LaCu2Al5 (Immm) by DFT (r2SCAN) -> unscreened plasma energy of the conduction electrons 4.25 eV, minimum unscreened plasma energy over polarizations 3.87 eV, lowest plasmon excitation energy 14.37 eV, αs (opaque sample) 37 %, VLT (10 nm film) 13 %, energy width ΔE of the hyperbolic window 0.00 eV
Ga₂SrBa₂ (Immm) by DFT (r2SCAN) (remark: elastically unstable) -> mass per unit volume 4.61 g/cm^3
CaSb₄Te₇ (P3̄m1) by r2SCAN+rVV10 -> ⟨q_Bader⟩(Ca) 1.43 e, ⟨q_Bader⟩(Sb) 0.64 e, ⟨q_Bader⟩(Te) -0.57 e
GaPd₂Ca₅ (I4/mcm) by DFT (r2SCAN) -> imaginary part of the interband dielectric function at 3 eV 4.6, imaginary part of the interband dielectric function at 5 eV 4.0
Ag3Bi (P63/mmc) by DFT (r2SCAN) -> enthalpy of formation 0.08 eV atom⁻¹
In₂Cs₃I₇ (I4/mmm) by r2SCAN+rVV10 -> imaginary part of the interband dielectric function at 0.5 eV 6.2, imaginary part of the interband dielectric function at 0.75 eV 0.22, imaginary part of the interband dielectric function at 1 eV 0.00, imaginary part of the interband dielectric function at 1.25 eV 0.00, imaginary part of the interband dielectric function at 1.5 eV 0.00, imaginary part of the interband dielectric function at 2 eV 0.20
Y₂CaS₄ (Cmcm) by DFT (r2SCAN) -> ⟨V_Bader⟩(Ca) 14.1 Å³, ⟨V_Bader⟩(Y) 14.3 Å³, ⟨V_Bader⟩(S) 31.0 Å³
CeBe13 (Fm-3c) by DFT (r2SCAN) -> unscreened plasma energy of the conduction electrons 3.41 eV, lowest plasmon excitation energy 16.67 eV, αs (opaque sample) 45 %, VLT (10 nm film) 28 %, interband ε2 averaged over 800–2500 nm 26
AlPbRbTe₃ (Cmcm) by r2SCAN+rVV10 -> cell volume per atom 36.5 Å³ per atom
LiErO2 (I41/amd) by DFT (r2SCAN) -> stiffness coefficient c11 264 GPa, stiffness coefficient c12 130 GPa, stiffness coefficient c13 83.8 GPa, stiffness coefficient c33 93.6 GPa, stiffness coefficient c44 65.7 GPa, stiffness coefficient c66 94.2 GPa
Mg2VN3 (C2/c) by hybrid DFT (HSE06) -> theoretical bandgap energy 1.39 eV
C₁₂H₁₂N₂O₆ (P1̄) by r2SCAN+rVV10 -> enthalpy of formation -0.44 eV atom⁻¹